trigonal AlCdCaSi2 in P3m1; MACE-MPA-0 (machine-learned potential); bulk modulus: 49 GPa
rhombohedral In4PAsSb2 in R3m; PET-OMat-S (machine-learned potential); bulk modulus: 42 GPa
wurtzite CdSe in P63mc; r²SCAN; bulk modulus: 52 GPa; vs measured: bulk modulus = 53.2 GPa (ultrasonics)
rhombohedral ordered Ta0.6Nb0.4C in R-3m; PET-OMat-S (machine-learned potential); bulk modulus: 304 GPa